Calculated properties

InWO₄ (space group Cmmm)
functional: r²SCAN+U
E_f: -2.08 eV/atom

PdBe₅(211) surface (space group F4̄3m)
functional: DFT (r2SCAN)
specific surface energy: 2.34 J/m^2